First-principles data

r²SCAN with HSE06 band edges gives a H interstitial defect (Hᵢ) in LiBa₂ReN₄ (P2₁/m, monoclinic) (at the chemical potential limit most favorable to the defect) (remark: further charges may be stable) a defect formation energy at mid-gap of 0.40 eV.
r²SCAN with HSE06 band edges gives interstitial K in K3P6N11 (P4132) (in equilibrium with the phases into which the crystal would decompose) a defect formation energy at mid-gap of 1.06 eV.
r²SCAN with HSE06 band edges gives a N antisite on the O site (N_{O}) in Ba₃P₆O₆N₈ (P3̄, trigonal) (chemical potential limit: equilibrium with host decomposition phases) a defect formation energy at mid-gap of 0.81 eV.
r²SCAN with HSE06 band edges gives a Mg antisite on the Ba site (Mg_{Ba}) in Ba₄MgSi₂N₆ (Fddd, orthorhombic) (16g (0.12, 0.12, 0.29), in the defect's most favourable growth limit) (remark: further charges may be stable) a defect formation energy at mid-gap of 1.15 eV.
r²SCAN with HSE06 band edges predicts that Sb incorporated on the Sn sublattice (Sb_{Sn}) in Sn₇GeO₁₆ (Immm, orthorhombic) (2a site at x = 0, y = 0, z = 0, growth conditions giving the lowest defect formation energy) (remark: further charges may be stable) has a defect formation energy at mid-gap of -1.36 eV.
r²SCAN with HSE06 band edges gives a Si antisite on the Mg site (Si_{Mg}) in magnesium orthosilicate (Mg₂SiO₄) (P3̄m1, trigonal) (Wyckoff position 3f (0.5, 0, 0.5), growth conditions most favorable for the defect) a defect formation energy at mid-gap of 1.19 eV.
r²SCAN with HSE06 band edges gives O incorporated on the F sublattice (O_{F}) in BaZnAsF (P4/nmm, tetragonal) (at the chemical potential limit most favorable to the defect) a defect formation energy at mid-gap of 0.20 eV.
r²SCAN with HSE06 band edges predicts that the Bi self-interstitial (Biᵢ) in BiTa₇O₁₉ (P6̄c2, hexagonal) (at the chemical potential limit most favorable to the defect) (remark: further charges may be stable) has a defect formation energy at mid-gap of -0.47 eV.
r²SCAN with HSE06 band edges predicts that O incorporated on the N sublattice (O_{N}) in Mg₄TiN₄ (P1̄, triclinic) (2i site, fractional coordinates 0.34, 0.32, 0.53, growth regime where this defect forms most readily) (remark: further charges may be stable) has a defect formation energy at mid-gap of -0.40 eV.
r²SCAN with HSE06 band edges gives a Nb antisite on the Sn site (Nb_{Sn}) in foordite tin niobate (at the chemical potential limit most favorable to the defect) (remark: further charges may be stable) a defect formation energy at mid-gap of 1.57 eV.
r²SCAN with HSE06 band edges predicts that La incorporated on the Ba sublattice (La_{Ba}) in Ba₃SrSb₂O₉ (P1̄, triclinic) (2i site, fractional coordinates 0.01, 1.0, 0.25, growth regime where this defect forms most readily) has a defect formation energy at mid-gap of 0.41 eV.
r²SCAN with HSE06 band edges gives the Cd self-interstitial (Cdᵢ) in HgCd₂O₃ (R3̄m, rhombohedral) (chemical potential limit: equilibrium with host decomposition phases) (remark: further charges may be stable) a defect formation energy at mid-gap of 2.31 eV.